First-principles data

We ran PET-OMat-S (machine-learned potential) on Zr2NiZnAl2 (C2/m, monoclinic) and found that its formation energy is -0.44 eV per atom.

We ran r²SCAN on WMoN2 (R3, rhombohedral) and found that its formation energy is -0.38 eV per atom.

When a 2D sheet of SnBiSbTe4 (R3m, rhombohedral) (layer number N = 1) is calculated with LDA (remark: doubtful: it includes the strain energy of another functional's geometry), the formation energy is -0.15 eV per atom.

We ran PBE+D3(BJ) on InGaS2 (R3m) and found that its formation energy is -0.65 eV per atom.